First-principles data

crystal	symmetry	system	theory	remark	bulk modulus [GPa]	observed
wurtzite SiGe	-	-	LDA	-	86	-
La₂LuAlO₆	#148	-	SevenNet-l3i5 (machine-learned potential)	doubtful: the cell is unstable against strain in DFT	159	-
Al3PAs2	P3m1	on the lattice of Ga3PAs2	PET-OMAD-S (machine-learned potential)	-	76	-
Pt	-	-	optB88-vdW	-	246	bulk modulus = 278.3 GPa (298 K, isothermal)
Ca6AuGa	C2/m	-	PET-OMAD-S (machine-learned potential)	-	24	-
CuAu-ordered InGaP2	P-4m2	-	LDA	-	77	-
BaSrZr₂O₆	#25	-	PBEsol	-	155	-
Na5Sr2As3	I4/mmm	-	MACE-MPA-0 (machine-learned potential)	-	26	-
In₂AlP₂As	#156	constrained to the In₂GaP₂As lattice	PBEsol	-	68	-
bct Si	#139	-	GFN1-xTB (tight binding)	-	78	Si (Fd-3m): bulk modulus = 99 GPa (experimental reference value)
Sr₂BrI₃	#156	-	SevenNet-l3i5+D3(BJ) (machine-learned potential)	-	12	-
PbLaAlO₄	#107	-	SevenNet-l3i5 (machine-learned potential)	-	139	-
Ag₃Hg	#221	-	PBE	-	83	-
Hf₂NSe	#25	-	MACE-MPA-0 (machine-learned potential)	-	160	-
TiSi3C4	P3m1	-	LDA	-	211	-
Sc₂InGaS₆	#187	-	MACE-MPA-0 (machine-learned potential)	-	77	-
TaVC₂	#123	-	PBE	-	308	-
In3PAs2	Cmc21	-	PBEsol	-	58	-
cubic Mg₂Sn	-	-	vdW-DF-cx	-	43	bulk modulus = 41.3 GPa (Voigt average from measured stiffnesses)
Ga₆N₅P	#156	-	PET-OMat-S (machine-learned potential)	-	135	-
ScAl₃O₆	#146	-	SevenNet-0 (machine-learned potential)	-	203	-
ZrS₂O₆	#205	-	MACE-MPA-0 (machine-learned potential)	-	63	-
Li2SrHfGe2	P-62m	-	PET-MAD-S 1.6+D3(BJ) (machine-learned potential)	-	57	-
Zn6Se5Te	P3m1	-	SevenNet-0 (machine-learned potential)	-	54	-